Calculated properties

According to DFT-PBEsol, Sn2TiZrBa4O12 (space group I4/mmm, no. 139) has a Ba2TiSnO6–Ba2ZrSnO6 mixing energy (P4/mmm endmembers as reference) of -2.433 meV atom⁻¹.